Simulation summary

When DyNiAl2 [Cmcm] is calculated with r²SCAN, the volume is 17.6 Å³ per atom. We ran r²SCAN on the (10-14) surface of Er3Mn2Co7 [R-3m] and found that its surface energy is 1.85 J/m². When RbCu2VS4 [Ama2, orthorhombic] is calculated with r²SCAN, the formation energy is -0.99 eV per atom. When a neutral O vacancy in Tl4V2O7 [P-3m1] (O-rich) is calculated with r²SCAN+rVV10, the formation energy is 4.76 eV. We ran r²SCAN on Nb2NiP [P21/m, monoclinic] and found that its formation energy is -0.80 eV per atom. When Cs2NbSeBr5 (100) [I4mm, tetragonal] is calculated with the study of adsorption in HSE06 (starting from r²SCAN+rVV10's structures), the adsorption energy of H by HSE06 is 0.08 eV. We ran the study of adsorption in HSE06+D4 (starting from r²SCAN's structures) on the (111) surface of YCu4Ag [F-43m] and found that its adsorption energy of S by HSE06+D4 is -3.17 eV. We ran RPBE on Nd3CuGa3 (20-1) [C2/m, monoclinic] and found that its adsorption energy of H by RPBE is -0.29 eV, its adsorption energy of CH3 by RPBE is 0.66 eV and its adsorption energy of H less that of CH3 by RPBE is -0.96 eV. We ran r²SCAN+rVV10 on TbBiCl6 [C2] and found that its density is 3.95 g/cm³ and its energy above competing phases is 37 meV/atom. When Ru2O5 [C2/c, monoclinic] is calculated with r²SCAN, the formation energy is -1.03 eV per atom. We ran r²SCAN+rVV10 on ScNiSn [Pnma, orthorhombic] and found that its density is 6.92 g/cm³, its energy above competing phases is -5 meV/atom, its cohesive energy is 4.87 eV/atom and its states at Fermi level is 0.44 per eV per atom. We ran r²SCAN on Ti3TcZn2 [P-3m1, trigonal] and found that its density is 6.84 g/cm³, its energy above competing phases is 30 meV/atom, its cohesive energy is 4.24 eV/atom and its states at Fermi level is 0.72 per eV per atom. We ran r²SCAN with independent particles and G0W0's gap, where absorption reaches 1 per μm on Ba2HfS4 [I4/mmm] (gap: G0W0, wavelength: 589, thickness: 500) (remark: by direct transitions alone, 0.32 eV above the indirect gap) and found that its photon energy at which absorption reaches 1 per μm is 2.39 eV. We ran r²SCAN+U on Ca5V3O12 [Pnma, orthorhombic] and found that its volume is 14.1 Å³ per atom. When Mg2Ni3P (10-14) [R-3m, rhombohedral] (spin polarisation off) is calculated with r²SCAN+rVV10, the work function is 4.23 eV. When Ti2FeSi2 [C2/m, monoclinic] is calculated with r²SCAN, the net magnetic moment is 0.00 μB per atom. We ran HSE06 on CuCd2GaTe4 [I-4, tetragonal] and found that its net magnetic moment is 0.00 μB per atom. We ran r²SCAN on Zr8O2N3 [C2/m] and found that its volume is 14.8 Å³ per atom. We ran HSE06 on CuGePS [Pca21, orthorhombic] and found that its volume is 19.0 Å³ per atom. We ran r²SCAN+rVV10 on CaSn3Te4 [R-3m, rhombohedral] and found that its bulk modulus is 45 GPa. We ran r²SCAN+rVV10 on K2Ni(NO3)4 [Cc, monoclinic] and found that its formation energy is -0.85 eV per atom. We ran r²SCAN on LaNi2In (001) [Pmma, orthorhombic] (spin polarisation off) and found that its surface energy is 0.66 J/m². When Pd4Au3 [Immm] is calculated with revTPSS, the density is 15.51 g/cm³ and the states at Fermi level is 0.99 per eV per atom. We ran derived from HSE06, and from the study of doping limits (r²SCAN, against HSE06's band edges) on LiNbO3-type ZnSnO3 [R3c, rhombohedral] and found that its span between the two doping limits is 2.12 eV.